DFT results

Within r2SCAN+rVV10, Rb2LiDyCl6 (space group I4/m) is found to have a cell volume per atom of 27 Å^3/atom.

Within DFT (r2SCAN), GdPaPt2 (space group Pmmn, No. 59) is found to have a max. atomic moment of 7.07 Bohr magnetons, a net magnetization of 0.00 T and an absolute spin polarisation at the Fermi level of 0.0 %.

Cs2Ag2ZrTe4 (space group P4_2/mcm, No. 132) was studied in DFT-PBE, where its net spin moment equals 0.0 μ_B/atom.

Within r2SCAN+U, NaUOsO6 (space group Pc) is found to have a volumetric mass density of 7.49 g/cm³ and an energy relative to competing phases of 61 meV atom⁻¹.